First-principles data

3C-silicon carbide in F-43m, no. 216, copper replacing silicon (Cu_{Si}), 3C polytype, charge +1, spin 1, about C3v symmetry, nucleus: Cu with 4 C at 2.00 to 2.03 Å, part of the defect and with the most spin by HSE06 (remark: transition-metal guests' couplings missed their lab check; much of the isotropic part may be the PAW potential's error; the orbital term is left out, and may be large) -> copper-63 isotropic hyperfine parameter -137 MHz
wurtzite ZnO in P63mc, Cu on Zn's site next to Sn on Zn's site, charge +2, spin 1/2, about C1 symmetry, nucleus: Cu with 4 O at 1.89 to 2.30 Å, part of the defect and with the most spin by DD-PBE0 on HSE06 geometries (remark: transition-metal guests' couplings missed their lab check; much of the isotropic part may be the PAW potential's error; the orbital term is left out, and may be large) -> copper-63 isotropic hyperfine parameter -245 MHz
cubic yttrium oxide, copper replacing yttrium (Cu_{Y}), charge 0, spin 1, on the Y site with 6 O at a mean 2.28 Å, about S6 symmetry, nucleus: Cu with 6 O at 2.13 Å, part of the defect and with the most spin by DD-PBE0 on HSE06 geometries (remark: transition-metal guests' couplings missed their lab check; much of the isotropic part may be the PAW potential's error; the orbital term is left out, and may be large) -> copper-63 isotropic hyperfine parameter -318 MHz